Computed values

Si–Ge oxidation by ClO⁻(aq) in SiGe modeled as the SiH(OH)₂-GeH₃ cluster, 3 extra explicit H2O, [etchant] = 1 M, multistep oxidation pathway by ωB97M-V/SMD//B3LYP-D4 (remark: this method missed its lab check; the change with temperature is unreliable; only the oxidant's O transfer was searched, and its Cl transfer may be much faster; ωB97M-V's barriers for Ge and SiGe are far above those from measured etch rates) -> activation free energy at 80 °C (largest rise from the reactants or any earlier minimum) 45.4 kJ mol⁻¹, log10 k (Eyring, per bond, k in s⁻¹, 80 °C, 1 M etchant) 6.2
rutile SnO₂ (P4₂/mnm, no. 136), interstitial nitrogen diffusion, path: the lowest for long-range travel along one line, charge +3 by PBEsol (remark: not checked against measurements) -> ΔP_min, lowest principal value of the transition-state elastic dipole tensor less the orientational average of the ground-state one (P > 0 for expansion) -10.0 eV, middle eigenvalue of ΔP = P_saddle − ⟨P_ground state⟩, with ⟨ ⟩ the average over orientations (positive for lattice expansion) -3.8 eV, largest principal value of the saddle-point elastic dipole tensor relative to the orientationally averaged ground-state dipole tensor (positive for lattice expansion) 3.6 eV
alpha-Al₂O₃ (R3̄c, no. 167), magnesium-zirconium pair (Mg(Al)–Zr(Al)), charge -1, spin 1/2, about C1 symmetry, nucleus: Al with 6 O at 1.84 to 2.01 Å, 3.52 Å from the atom with the most spin by r²SCAN on HSE06 geometries (remark: the isotropic part lacks core polarization) -> ²⁷Al Fermi contact coupling A_iso 24.9 MHz, ²⁷Al dipolar hyperfine coupling b (A_∥ = a_iso + 2b) 1.37 MHz
clean 2×1-reconstructed Ge(001) surface, band of the rock of GeH3 bonded to Ge (2 modes per cell) at the reacting site after the step GeH4(g) → GeH3* + H* (at the two atoms of one dimer (bare Ge and bare Ge)), 2.6 nm² per periodic cell by PBEsol (remark: the product may have lower forms) -> intensity-weighted ⟨ν̃_harm⟩ 435 1/cm
bare rutile-phase TiO₂ (110) substrate, Mo atom (in ClMoO2; bonded to 2 O and Cl, and to O of the surface) of reacted MoO2Cl2 (split into ClMoO2 (on O and Ti) and Cl (on Ti)), at a coverage of 0.87/nm² by HSE06 ΔSCF on r²SCAN+rVV10 geometries (remark: not checked against measurements; other products may be lower; less sure, as electrons probably drifted into a level that the hole pulls down; less sure for a transition metal in a compound) -> E_B(Mo 3d5/2) − E_B(Mo 3d5/2, Mo bonded to 2 O and 2 Cl in MoO₂Cl₂ gas) -0.98 eV
monoclinic HfO₂, carbon-titanium pair (C(O)–Ti(Hf)), +1 charge state, spin-1/2, at the O site with 3 Hf neighbors at an average distance of 2.08 Å, near-C1 symmetry by DD-PBE0 on HSE06 geometries (remark: this charge is never the stable one) -> sum of C atomic spin populations 0.61 electrons, sum of Hf atomic spin populations 0.06 electrons, sum of O atomic spin populations 0.25 electrons, sum of Ti atomic spin populations 0.09 electrons
amorphous Ga-Zn oxide (Ga:Zn = 1:1), O atom (bonded to 2 Ga and 2 Zn; 3.55 Å from the defect) at interstitial H (charge -1; as a hydroxyl; nearest metals Zn at 2.6 Å, Ga at 2.6 Å, Zn at 2.7 Å, Zn at 2.8 Å and Ga at 2.9 Å) by LAK on r²SCAN geometries (remark: such values missed their lab check; a learned potential made the glass; metals trap two of the electrons; the sign means little, as η is near 1) -> ¹⁷O C_Q -2.41 MHz
amorphous Ga-Zn oxide (Ga:Zn = 5:1), Ga atom (bonded to 4 O at 1.81 to 1.93 Å), defect-free, quenched sample 4 by r²SCAN with semicore states (remark: such values missed their lab check; a learned potential made the glass) -> C_Q(⁷¹Ga) 21.6 MHz
adlayer of Me-amd on Al/Cu-terminated η2-CuAl(001) (axes b < c < a), 1.48 nm² cell, Me-amd: N,N'-dimethylacetamidinate by optB88-vdW//rev-vdW-DF2 (remark: not checked against measurements; a forced packing, past saturation) -> mean formation energy per adsorbate at 4.1 per nm², referenced to CH₄(g), NH₃(g) and H₂(g) 2.83 eV
baddeleyite (ZrO₂), beryllium-on-zirconium substitution (Be(Zr)), total magnetic moment 1 μB for q = -1 and 0 μB for q = -2 by HSE06 (remark: it has rearranged away from the named sites; one charge is never the lowest (negative U)) -> (−/2−) double acceptor level above the valence band 0.97 eV, (−/2−) double acceptor level below the conduction band 4.32 eV
Ga dangling bond back-bonded to three N atoms near the HfO₂/GaN(0001) interface, 0.7 Å into the GaN from interface 1, the Ga face, (0001), of GaN against HfO2, total charge 0, reaction: Ga• + NH3 → Ga-NH2 + H by r²SCAN+rVV10 + transition-state theory with a kT/h prefactor (remark: one path at one site in one model; the released atom ends up bonded, not free; the products have a lower arrangement; the end differs between HSE06 and r2SCAN; not checked against measurements) -> log10(k_reverse [s⁻¹]) at 125 °C, incl. ZPE 8.5, log10(k_reverse [s⁻¹]) at 400 °C, incl. ZPE 10.5
tetragonal SrTiO₃(001) (clean, SrO-terminated), etch step PF3(g) → F (on 3 Sr and 1 Ti) + PF2 (on 1 O and 2 Sr), with the surface's Ti-O, Sr-O and Sr-O parted (PF3 breaking its P-F bond), 1.21 nm² slab cell by ωB97M-V//r²SCAN+rVV10 (remark: not checked against measurements; the path starts from an adduct; the saddle covers only a later part of the step; the saddle covers only part of the step; the saddle may be that of another motion) -> E_b,rev 0.33 eV
SiF₃I(ads) → SiF₃(ads) + I(ads) on CoSi₂(110) with mixed Co/Si termination by harmonic transition-state theory on r²SCAN+rVV10//rev-vdW-DF2 (remark: the same calculation in rev-vdW-DF2 missed its lab check on barriers) -> log10 of the forward rate coefficient in s⁻¹ at 200 °C 9.0, log10 of the forward rate coefficient in s⁻¹ at 300 °C 9.6, log10 of the forward rate coefficient in s⁻¹ at 400 °C 10.0, lg(k_rev/s⁻¹) at 300 °C, site-normalised, unit coverages -2.9, log10 of the fraction of gas-phase collisions with the surface that lead to reaction at 300 °C -2.0
polar orthorhombic (Pca21) ZrO2 with Sc on 3.12% of the cation sites and Cl on 1.56% of the anion sites, stress-free, one quasi-random Zr31ScO63Cl cell, uniform polarization reversal through the tetragonal structure by PBEsol (remark: the same calculation in r2SCAN+rVV10 missed its lab check; real films switch at far lower fields) -> E_c (intrinsic, max. path slope, forward) 9.7 MV/cm, intrinsic coercive field from max. dE/dP along the path, backward switching 11.0 MV/cm
a-GeSe₂, reaction Se-Se + H2S → Se-SH + H-Se of one molecule with one Se-Se bond, one bond chosen as typical (2.35 Å), attacked Se coordinated by 1 Se and 1 Ge, leaving Se by 1 Se and 1 Ge, angle to the bond 94° by rev-vdW-DF2 on r²SCAN+rVV10 geometries (remark: not checked against measurements; a learned potential made the glass) -> energy of the pre-reaction complex relative to the gas-phase molecule and the bare glass -0.37 eV
wurtzite AlN (P63mc), Sc on Al's site next to interstitial H, in its lowest form at each charge by DD-r²SCAN (remark: not checked against measurements) -> relaxation volume for q = +1, E_F at the VBM 8.8 Å^3, relaxation volume at charge +1, Fermi level at the bottom of the conduction band 15.9 Å^3, biaxial strain coefficient of the formation energy ((001) plane, tensile strain positive) in charge state +1, Fermi energy at the valence-band maximum -119 meV/%, strain sensitivity of the defect formation energy under [100] uniaxial tensile stress, signed minimum over orientations (q = +1, Fermi level at VBM) -51 meV/%, maximum strain derivative of the defect formation energy over orientations, uniaxial tension along [100], charge state +1, Fermi level at the VBM -38 meV/%
unmodified aluminum (111), ordered monolayer of the alcohol C18H38O (R-OH → RO* + ½ H2, R = octadecyl), packing density 4.84 molecules/nm², 1 per supercell by rev-vdW-DF2 (remark: this kind of calculation missed its lab check; such changes were mostly too negative; a thicker slab binds a little more weakly) -> coating-induced work function change -1.68 eV
W-for-Al substitution at the Σ5 (210)[001] symmetric tilt grain boundary in NiAl of CsCl type, 1 solute atom per 0.73 nm² by PBEsol (remark: not checked against measurements) -> change in ideal work of separation per segregant atom, Rice-Wang thermodynamic model, segregant at its most favourable site on either fracture surface (negative if embrittling) 0.44 eV
H-terminated Si₀.₅Ge₀.₅(100)-(2×1) with one H per dimer atom, etch step (*Ge)GeH3 → *GeH + GeH2(g) (GeH2 leaving; once the site has reacted with 2 H2), A_cell = 1.22 nm² by HSE06-D3(BJ)//r²SCAN+rVV10 with a ωB97M-V cluster correction (remark: r2SCAN+rVV10 missed its lab check on barriers; a lower path may exist; one random arrangement of the alloy; the products lie above the transition state; the saddle covers only part of the step) -> activation energy barrier 1.57 eV, overall activation energy (maximum energy rise from any state to any later state, desorption included) 2.03 eV
F/Au(111) with 1.1 F atoms nm⁻² adsorbed on the originally clean surface, removal of one surface atom as AuF(g), 0.87 nm² slab cell by rev-vdW-DF2//r²SCAN+rVV10 (remark: not checked against measurements; an upper bound) -> removal energy at the easiest site found, with any ligands taken from the surface 3.64 eV
amorphous InGaO_x (In/Ga = 2/1), O atom (bonded to 3 In at 2.08 to 2.20 Å), non-defective cell, melt-quench realization 6 by r²SCAN with semicore states (remark: such values missed their lab check; a learned potential made the glass) -> ¹⁷O C_Q 4.29 MHz
GeH₂(OH)–SGeH₃ + H2O (aqueous Ge–S cleavage, GeS₂ cluster model), associative mechanism in pure water, 3 extra explicit H2O, alternative to the lowest-energy path found by ωB97M-V/C-PCM//B3LYP-D4 (remark: this method missed its lab check; rough, as a constrained structure stands in for a saddle) -> activation free energy at 25 °C (largest rise from the reactants or any earlier minimum) 98.8 kJ mol⁻¹
α-cristobalite SiO2(101) with 4.9 single silanols per nm², band of the Si-O stretch of OH bonded to Si (mixed with the motion of the slab's own bonds; bend of OH bonded to Si; the higher in wavenumber of 2 such; 4 modes per cell) at the reacting site after the step O-H* + MoCl5 → O-MoCl4* + HCl, 1.6 nm² cell by r²SCAN+rVV10 (remark: such values missed their lab check in r2SCAN+rVV10; the product may have lower forms) -> lower end of the band's harmonic frequency range 965 1/cm, highest harmonic frequency in the band 990 1/cm
amorphous In-Ga-Zn oxide (In:Ga:Zn = 2:1:1), O atom (neighbours In at 2.04 Å (which has 4 O), Zn at 2.07 Å (4 O), In at 2.10 Å (6 O), In at 2.11 Å (6 O)), defect-free, quenched sample 7, 1 eV broadening, energy scale calibrated to ZnO's measured peak by r²SCAN with half a core hole (remark: not checked against measurements; a learned potential made the glass) -> O K-edge σ_abs at peak 1 of 3 0.88 Mb, O K-edge absorption cross section at the 2nd of 3 peaks 1.06 Mb, oxygen K-edge X-ray absorption cross section at peak 3 of 3 0.47 Mb
bixbyite In₂O₃ (Ia3̄, no. 206), nitrogen-zinc pair (N(O)–Zn(In)), global-minimum configuration found for each charge state by r²SCAN (remark: not checked against measurements) -> relaxation volume for q = +4, E_F at the VBM 16.5 Å^3, relaxation volume at charge +4, Fermi level at the bottom of the conduction band 38.2 Å^3, lowest (most negative or least positive) strain derivative of the formation energy among defect orientations, (001) biaxial tension, charge state +4, Fermi level at the valence band maximum -199 meV/%, biaxial strain coefficient of the defect formation energy ((001) plane, tensile positive), highest value over all orientations, charge state +4, Fermi energy at the valence-band edge -125 meV/%, strain sensitivity of the defect formation energy under [110] uniaxial tensile stress, signed minimum over orientations (q = +4, Fermi level at VBM) -87 meV/%, maximum strain derivative of the defect formation energy over orientations, uniaxial tension along [110], charge state +4, Fermi level at the VBM -19 meV/%
CH₂OH on O-precovered Mo(110) (10.7 O/nm²), slab cell with a surface area of 1.12 nm² by rev-vdW-DF2 (remark: the layer has a lower arrangement that the search missed) -> nearest surface Mo distance from adsorbate C 2.21 Å, nearest surface Mo distance from adsorbate O 2.30 Å, C–H bond length in the adsorbate 1.10 Å, C–O bond length in the adsorbate 1.49 Å, O–H bond length in the adsorbate 0.98 Å
extra Mn atom in organosilicate glass (SiCOH), CH₂ bridge fraction 25%, ε_F = E_g/2, referenced to the VBM by HSE06 on r²SCAN geometries (remark: not checked against measurements; the glass is a bond-switching model; no lower charge was tried) -> energetically favored charge state 0.00 e
gaseous VOBr, name: bromooxovanadium by binary-encounter-Bethe (BEB) theory on G0W0 levels//ωB97X-D3(BJ) (remark: not checked against measurements) -> σ_max (total electron-impact ionization) 9.67 Å², electron kinetic energy at the ionisation cross-section peak (E_peak) 74 eV
the reaction SiHN(CH2CH(CH3)(O))(CH3)2* → dmap* + SiH* on Ni(111), dmap: 1-dimethylamino-2-propoxide by RPBE//rev-vdW-DF2 (remark: not checked against measurements) -> reaction energy at infinite separation of the adsorbed species -0.20 eV
rock salt AlN with Li on 8.33% of the cation sites and P on 8.33% of the cation sites, stress-free, one quasi-random Al40Li4P4N48 cell by HSE06 on r²SCAN+rVV10 geometries (remark: not checked against measurements) -> VBM position with the wurtzite VBM as zero, anion-aligned -0.23 eV, lowest unoccupied level relative to that of the wurtzite phase, aligned at the anions 0.74 eV
amorphous GaZnO_x (Ga/Zn = 2/1), O atom (bonded to 1 Ga and 2 Zn; 3.91 Å from the defect) at interstitial H (charge -1; as a hydroxyl; nearest metals Ga at 2.5 Å, Zn at 2.5 Å, Zn at 2.5 Å, Zn at 2.6 Å and Ga at 2.7 Å) by LAK on r²SCAN geometries (remark: such values missed their lab check; a learned potential made the glass; metals trap two of the electrons; includes a lasting rearrangement of the glass; the sign means little, as η is near 1) -> ¹⁷O C_Q 4.16 MHz
pristine (0001) facet of β-phase Si₃N₄, Cl atom (in Cl4Si2; bonded to Si) of reacted Si2Cl6 (split into Cl4Si2 (on N and Si) and 2 × Cl (on Si)), at a coverage of 0.67/nm² by r²SCAN on r²SCAN+rVV10 geometries (remark: the surface is metastable, as it has a lower form; other products may be lower) -> ground-state q_Bader(Cl) -0.71 e, final-state partial charge on Cl from Bader analysis, including the charge of the core hole 0.02 e, Bader electron gain ΔN of the adsorbate in response to core ionization (overestimates the transferred charge) 0.28